MS2 run on SnReS2Se2 (P3m1) (remark: doubtful: it includes the strain energy of another functional's geometry) finished: ΔHf = -0.15 eV/atom
PET-OMat-S (machine-learned potential) run on intermetallic MgMnBi (F-43m) finished: cell volume per atom = 23.9 Å3/atom
SevenNet-l3i5 (machine-learned potential) run on scandium indium oxide ScIn3O6 (R3) finished: bulk modulus B0 = 156 GPa
AM05 run on lanthanum nickel tin oxide La2NiSnO6 (P4/mmm) (remark: doubtful) finished: maximum spin magnetic moment on a single atom = 0.340 Bohr magnetons
SevenNet-0 (machine-learned potential) run on Sr2HfPbO6 (I4/m) (remark: without LO-TO splitting) finished: highest-frequency Γ mode without LO–TO splitting = 712 cm^-1
EAM (force field) run on Ti3MoAl8 (Imm2) finished: bulk modulus B0 = 56 GPa
CHGNet 0.3.0 (machine-learned potential) run on Co2GeSi (P21), under uniaxial strain of +1% in the [010] direction finished: cell volume per atom = 11.7 Å3/atom
PBE+D3(BJ) run on Mg2SbBr (R3m) (remark: doubtful) finished: polycrystalline shear modulus in the Voigt-Reuss-Hill approximation = 5.68 GPa, E_VRH = 15.78 GPa, C11 = 51.70 GPa, C12 = 38.11 GPa, C13 = 13.43 GPa, C33 = 20.34 GPa
r2SCANh run on lanthanum yttrium lutetium oxide La2YLuO6 (Pm) finished: computed minimum vertical band gap = 5.425 eV
HSEsol run on SnGeBi4Te8, sheet, +2% uniaxial strain in its plane, at right angles to a shortest lattice vector (remark: doubtful: the k-points may have missed a band edge, or a crossing of bands) finished: computed band gap Eg = 0.38 eV
revTPSS run on Ge2S3Se, isolated sheet (remark: doubtful) finished: electron affinity χ = 5.63 eV
GGA-PBEsol run on intermetallic NiRh2 (I4/mmm), lattice parameters set to NiCu2 values finished: D(E) averaged from about 0.2 eV below to about 0.2 eV above EF = 1.414 states/eV per atom, average Fermi velocity = 4.026 10⁵ m/s, isotropically averaged Drude plasma energy = 8.508 eV, in-plane Drude plasma frequency = 8.427 eV, ωp ∥ c = 8.669 eV, orientation-averaged ρλ product = 3.498 10⁻¹⁶ Ω m²
PBE+U run on barium titanium chromium oxide BaTi2Cr2O9 (Pmmn) finished: maximum spin magnetic moment on a single atom = 2.190 Bohr magnetons
AM05 run on intermetallic FeCo2Sn3 (Cmmm) finished: magnetization M = 0.26 μB/atom
PW91 run on intermetallic RhAgCu (P3m1) (remark: doubtful) finished: average Fermi velocity = 3.615 10⁵ m/s
r²SCAN run on intermetallic NbW3Mo2 (Amm2), under uniaxial strain of +2.25% in the [010] direction, other dimensions fixed (remark: doubtful: the k-mesh, or the interpolation on it, may be too coarse) finished: D(E) averaged from about 0.2 eV below to about 0.2 eV above EF = 0.415 states/eV per atom
GGA-PBE run on intermetallic LiAg2 (P-62m), under uniaxial strain of -3.6% in the [1-100] direction, other dimensions fixed finished: mean NN distance = 2.670 Å, minimum first-shell coordination distance d_min of Ag = 2.627 Å, longest Ag bond length in the first coordination shell = 2.959 Å
GGA-PBEsol run on lanthanum lutetium aluminum oxide LaLuAl2O6 (I-42m), biaxially strained by -2% in the (001) plane finished: cell volume per atom = 10.0 Å3/atom
GGA-PBE run on scandium gallium aluminum oxide ScGa2AlO6 (R3), biaxially strained by -2.25% in the (0001) plane finished: me* = 0.40 m0
GGA-PBEsol run on TaTiRu2 (P4/mmm) finished: D(E) averaged from about 0.2 eV below to about 0.2 eV above EF = 0.784 states/eV per atom, average Fermi velocity = 3.183 10⁵ m/s
GGA-PBEsol run on lanthanum niobium oxide LaNbO4 (P21) finished: ρ_calc = 6.353 g/cc, mean NN distance = 2.000 Å, unit-cell parameter a = 5.206 Å, lattice constant b = 5.378 Å, c = 5.524 Å, lattice parameter β (conventional cell) = 90.51 degrees [lab value: LaNbO4 (monoclinic, C2/c): density = 5.906 g/cm³ (powder, X-ray density, XRD unit cell)]
r²SCAN run on sodium beryllium germanide NaBe2Ge2 (P4/nmm) finished: ρ_calc = 4.034 g/cc, mean NN distance = 2.463 Å, unit-cell parameter a = 3.868 Å, c = 10.25 Å, ⟨dNN⟩ (Na site, 16-fold coordination) = 3.087 Å
GGA-PBEsol run on Ti4AlSiC2 (Pm) finished: computed band gap Eg = 0.00 eV
PET-MAD-S 1.6 (machine-learned potential) run on lead cadmium sulfide PbCdS2 (R-3m) finished: ΔHf = -0.72 eV/atom
AM05 run on ZnSiN2 (P3m1), 4.5 GPa finished: cell volume per atom = 10.2 Å3/atom
MACE-MPA-0 (machine-learned potential) run on strontium zirconium titanium oxide Sr2ZrTiO6 (P4/mbm) finished: ΔHf = -3.33 eV/atom
GGA-PBEsol run on intermetallic Ta2W3 (Fmmm), under uniaxial strain of +2% in the [100] direction finished: longest Ta bond length in the first coordination shell = 3.267 Å, ⟨ε⊥⟩ = -0.667 %
GGA-PBE run on barium manganese germanide BaMn9Ge4 (I4/mcm) finished: magnetization M = 0.62 μB/atom
GGA-PBE run on D023 ZrAl3 (I4/mmm), biaxially strained by +1.5% in the (001) plane finished: D(E) averaged from about 0.2 eV below to about 0.2 eV above EF = 0.288 states/eV per atom, elastic strain energy = 6.010 meV/atom, average of the two in-plane principal stresses (tension taken as positive) = 3.502 GPa
GGA-PBE run on InGaPAs (P3m1) finished: cell volume per atom = 25.1 Å3/atom
GGA-PBEsol run on half-Heusler TiCoAs (F-43m) finished: min. optical phonon freq. at Γ (imag. as negative) = 258.1 cm^-1
GGA-PBE run on Ge2CO6 (C222), lattice parameters set to Si2CO6 values finished: computed minimum vertical band gap = 4.259 eV